First-principles data

Within PBEsol on r2SCAN+rVV10 geometries, a freestanding (100)-oriented HfO2 thin film 6 cation layers thick, cut from the ferroelectric orthorhombic Pca2_1 phase (polar axis c, 1×2 cell, bare, doped with 1 Y for Hf and 1 interstitial H per 51 Å² cell, dopants in the middle layers) (remark: not checked against measurements; the doped film is only metastable) is found to have a solution energy (taking up bixbyite Y2O3 and H2O and giving off monoclinic HfO2) of 0.222 eV per Y and a magnitude of the change on doping in the vacuum-level step of 0.23 eV.